Calculated properties

strontium rhodium antimonide (Sr$_{3}$Rh$_{2}$Sb$_{2}$) in Pbcm; r2SCAN, harmonic; RMS displacement of Sb along one axis at 298 K (r2SCAN) 0.089 Å